DFT results

[r2SCAN (VASP)] Ag in Fm3̄m, cubic, substitutional Bi solute on the Ag site at a coherent (111) twin boundary (remark: this method missed its lab check): change in the fault energy per 1% of sites (estimated for a dilute random solution) = -1.1 mJ/m²